NaTa₇Nb₂C₉ in P2/m was studied in r2SCAN, where its average volume per atom equals 11.8 A^3/atom.
NiRu₄Al₅ in P4/m was studied in r2SCAN, where its average volume per atom equals 13.0 A^3/atom.